Calculated properties

Task: estimate the HSE06 result for iridium replacing aluminum (IrAl) in alpha-Al2O3 (overall spin moment 1 μB when the defect charge is +1, 0 μB when it is 0) (remark: such barriers missed their lab check, and real ones can be far lower).
Answer: classical hole trapping barrier from configuration-coordinate potential energy curves, defect charge 0 before capture 0.51 eV and ΔEb for h⁺ capture (Marcus), initial charge state 0 0.48 eV